O vacancy decorated with 2 F atoms near the amorphous HfO$_{2}$/amorphous InGa$_{3}$Zn$_{2}$O$_{8}$ interface, 2.5 Å into the a-InGa$_{3}$Zn$_{2}$O$_{8}$ from interface 1
functional: HISS
remark: one site in one model; includes a wider rearrangement of the stack; a lower structure may be missing; not checked against measurements
passivation reaction energy (negative if exothermic) exchanging atoms with F2 molecules (Fermi level at mid-gap of amorphous InGa3Zn2O8): -4.71 eV
passivation reaction energy (negative if exothermic) from 2 HF, releasing H2 (Fermi level at mid-gap of amorphous InGa3Zn2O8): 1.37 eV

Pca2₁ HfO$_{2}$ with 12.5% Ce on the cation sites, σ = 0, Hf$_{28}$Ce$_{4}$O$_{64}$ SQS (one configuration), homogeneous P reversal through P4_2/nmc
functional: HSE06 on r2SCAN+rVV10 geometries
remark: not checked against measurements
switching barrier: 56.5 meV per formula unit

ZnGaInO$_{4}$ in P2/m, #10, defect pair of a Hf atom occupying an In lattice site and interstitial O, Ga and Zn ordered in rows, charge +2, spin 1/2, on the In site with 6 O at a mean 2.19 Å, about Cs symmetry, nucleus: Hf with 7 O at 2.04 to 2.30 Å, part of the defect, 2.3 Å from the atom with the most spin
functional: PBEsol on HSE06 geometries
remark: the isotropic part lacks core polarization
isotropic ¹⁷⁷Hf hyperfine coupling a: -6.28 MHz
axial ¹⁷⁷Hf hyperfine coupling b (A∥ = a + 2b): -0.60 MHz

HfZrO4 in Cmmm, interstitial B, in the growth that favours it most, with chemical potentials relative to the elements of -0.18 eV for B
functional: r2SCAN with HSE06 band edges
remark: a lower state may be missing; an unsure finite-size correction; the host itself is unstable; the chemical potentials are unsure; not checked against measurements
formation energy with Fermi level at valence band top (charge -5): 27.27 eV

reaction Ru(tmm)(CO)3* + O* → Ru(tmm)(CO)2* + CO2* on Ru(10-11), tmm: trimethylenemethane
functional: RPBE//rev-vdW-DF2
remark: this method puts whole depositions too far uphill
reaction energy (each species adsorbed separately): 0.68 eV

atomic O adsorbed on clean Ni(111), coverage of 1.20 × 10¹⁴ cm⁻²
functional: r2SCAN+rVV10
shortest bond from adsorbate O to surface Ni: 1.82 Å

free pair of neutral carbon and cobalt atoms, head-on approach along the lowest potential curve found, at the stated c.m. energy
functional: scalar-relativistic ωB97M-V
remark: not checked against measurements
distance of closest approach (at 1000 eV): 0.3382 Å
distance of closest approach (at 3000 eV): 0.2097 Å

H$_{2}$O/monolayer MoS$_{2}$, freestanding, 0.72 intact molecules per nm²
functional: RPBE-D3//r2SCAN+rVV10
remark: not checked against measurements
adsorption energy (negative if bound): -0.14 eV

monoclinic (P21/c) ZrO2 with Sb on 18.8% of the cation sites and compensating vacancies on 4.69% of the O sites, stress-free, one quasi-random Zr26Sb6O61 cell
functional: r2SCAN+rVV10
effective coordination number of Sb: 4.0
mean bond length of Sb: 2.087 Å
effective coordination number of Zr: 6.5
mean bond length of Zr: 2.136 Å
effective coordination number of O: 3.2
mean bond length of O: 2.133 Å

free-standing monolayer 1H-MoS$_{2}$ at 4% biaxial tension with two S vacancies, one in each face and as close as possible, plus one adsorbed Ir atom, where the adatom comes to rest
functional: r2SCAN+rVV10
remark: this method missed its lab check
distance from the sheet's mid-plane: 0.66 Å

the aqueous cleavage of the Ge-Si bond of GeH-Si at a corner of a ten-atom cage cut from silicon and capped with H, as on a (111) face, with Si elsewhere (a cluster model of SiGe) by HF, 3 further explicit waters, etchant at 1 mol/L, direct path with no adduct
functional: r2SCAN-D4/SMD//B3LYP-D4
remark: this method missed its lab check; the change with temperature is unreliable; ωB97M-V's barriers for Ge and SiGe are far above those from measured etch rates
log10 of the Eyring rate per bond in s⁻¹ (80 °C, 1 mol/L of etchant): -15.8

N–O bond cleavage in NO* to form N* and O* on Ni-terminated δ-Ni$_{2}$Si(100) (axis convention b < a < c)
functional: harmonic transition-state theory on RPBE//rev-vdW-DF2
log10 of the forward rate constant in s⁻¹ (200 °C): -2.2
log10 of the forward rate constant in s⁻¹ (300 °C): 0.3
log10 of the forward rate constant in s⁻¹ (400 °C): 2.0
log10 of the backward rate constant in s⁻¹ (300 °C, per site at unit coverages): -6.7